{"compound": "CdMn₃Te₄", "space_group": "P3̄m1", "system": "spins alternating (10-10) planes", "method": "PBE", "near-Fermi-level density of states (DOS, window half-width ≈ 0.4 eV) [states/eV per atom]": 0.341, "maximum local spin moment [μB]": 4.121, "energy difference ΔE with respect to the ferromagnetically initialised state [meV per Mn atom]": -73.89}
{"compound": "Cd3Sn5Se8", "space_group": "Fmm2", "method": "rev-vdW-DF2", "calculated bandgap energy [eV]": 0.00}
{"compound": "PbSiF6", "space_group": "R-3", "system": "+1% biaxial strain in the (10-10) plane", "method": "HSE06@PBE", "calculated lowest direct bandgap [eV]": 7.420}
{"compound": "HfZr₂TiO₈", "space_group": "I4̄2m", "system": "+0.5% uniaxial strain along [110]", "method": "r2SCAN", "mean atomic volume [Å³ per atom]": 11.0}
{"compound": "cubic SrF₂", "space_group": "Fm3̄m", "system": "-2.25% biaxial strain in the (001) plane, other dimensions held", "method": "PBEsol", "average nearest-neighbor distance [angstrom]": 2.460, "shortest F–neighbor distance in the first coordination shell [angstrom]": 2.460, "longest F–X distance (X = first-shell neighbor) [angstrom]": 2.460}
{"compound": "TaN", "space_group": "P-62m", "method": "PBE", "near-Fermi-level density of states (DOS, window half-width ≈ 0.2 eV) [states/eV per atom]": 0.094}
{"compound": "Ti5Mn2Co21", "space_group": "P-3m1", "method": "PBE", "formation energy per atom [eV atom⁻¹]": -0.14}
{"compound": "VNiAg", "space_group": "Imm2", "method": "PBEsol", "mean atomic volume [Å³ per atom]": 13.2}